Computed values

1. Rb2NiCl5 [I4mm]: MACE-MPA-0 (machine-learned potential) shear modulus (VRH average) 7.28 GPa, Young's modulus (Voigt–Reuss–Hill average) 18.40 GPa, stiffness matrix element C11 22.92 GPa, stiffness matrix element C12 7.69 GPa, stiffness matrix element C13 9.07 GPa, stiffness matrix element C33 19.58 GPa
2. RbRhS2 [R3m], using the CsRhS2 cell parameters: PET-OMAD-S (machine-learned potential) shear modulus (VRH average) 28.50 GPa, Young's modulus (Voigt–Reuss–Hill average) 72.57 GPa, stiffness matrix element C11 112.9 GPa, stiffness matrix element C12 40.33 GPa, stiffness matrix element C13 25.71 GPa, stiffness matrix element C33 80.75 GPa
3. Cd2ZnS2Te [P3m1]: PET-OMat-S (machine-learned potential) shear modulus (VRH average) 16.95 GPa, Young's modulus (Voigt–Reuss–Hill average) 45.33 GPa, stiffness matrix element C11 67.64 GPa, stiffness matrix element C12 32.16 GPa, stiffness matrix element C13 32.68 GPa, stiffness matrix element C33 90.90 GPa
4. Hg2Zn3SSe4 [R3m]: PET-MAD-S 1.6 (machine-learned potential) shear modulus (VRH average) 21.23 GPa, Young's modulus (Voigt–Reuss–Hill average) 56.51 GPa, stiffness matrix element C11 86.05 GPa, stiffness matrix element C12 39.16 GPa, stiffness matrix element C13 36.28 GPa, stiffness matrix element C33 106.6 GPa
5. NiTl2F6 [P-3m1]: PET-MAD-S 1.6 (machine-learned potential) shear modulus (VRH average) 10.42 GPa, Young's modulus (Voigt–Reuss–Hill average) 27.90 GPa, stiffness matrix element C11 58.26 GPa, stiffness matrix element C12 29.12 GPa, stiffness matrix element C13 16.80 GPa, stiffness matrix element C33 32.98 GPa
6. ZrMnRhGe [F-43m], using the TiMnRhGe cell parameters: PET-OMat-S+D3(BJ) (machine-learned potential) shear modulus (VRH average) 128.9 GPa, Young's modulus (Voigt–Reuss–Hill average) 342.4 GPa, stiffness matrix element C11 518.5 GPa, stiffness matrix element C12 240.4 GPa, stiffness matrix element C44 122.5 GPa, Poisson's ratio (Voigt–Reuss–Hill average) 0.329
7. TaCoRu [P6_3/mmc]: MACE-MPA-0 (machine-learned potential) shear modulus (VRH average) 123.1 GPa, Young's modulus (Voigt–Reuss–Hill average) 324.7 GPa, Poisson's ratio (Voigt–Reuss–Hill average) 0.319, longitudinal sound velocity vl (polycrystalline) 5.875 km s⁻¹, polycrystalline shear wave velocity 3.029 km s⁻¹, Debye temperature ΘD from the average sound velocity 418.3 K
8. Zn3STe2 [P3m1]: PBEsol shear modulus (VRH average) 24.79 GPa, Young's modulus (Voigt–Reuss–Hill average) 64.78 GPa, stiffness matrix element C11 89.37 GPa, stiffness matrix element C12 40.95 GPa, stiffness matrix element C13 32.62 GPa
9. Nb2Rh2AlSb [I-42d]: PET-OMAD-S (machine-learned potential) shear modulus (VRH average) 81.83 GPa, Young's modulus (Voigt–Reuss–Hill average) 212.6 GPa, stiffness matrix element C11 280.0 GPa, stiffness matrix element C12 126.5 GPa, stiffness matrix element C13 124.2 GPa, stiffness matrix element C33 279.1 GPa
10. YLuAu4O8 [I-4]: SevenNet-l3i5 (machine-learned potential) shear modulus (VRH average) 46.91 GPa, Young's modulus (Voigt–Reuss–Hill average) 127.4 GPa, stiffness matrix element C11 218.3 GPa, stiffness matrix element C12 109.1 GPa, stiffness matrix element C13 114.4 GPa, stiffness matrix element C33 237.8 GPa
11. Nb5Mo4Fe [P4/mmm]: SevenNet-l3i5 (machine-learned potential) shear modulus (VRH average) 40.10 GPa, Young's modulus (Voigt–Reuss–Hill average) 112.9 GPa, stiffness matrix element C11 263.5 GPa, stiffness matrix element C12 172.7 GPa, stiffness matrix element C13 177.0 GPa, stiffness matrix element C33 254.1 GPa
12. NaScTi2O6 [R3]: PBEsol shear modulus (VRH average) 68.71 GPa, Young's modulus (Voigt–Reuss–Hill average) 179.0 GPa, stiffness matrix element C11 296.9 GPa, stiffness matrix element C12 132.2 GPa, stiffness matrix element C13 81.31 GPa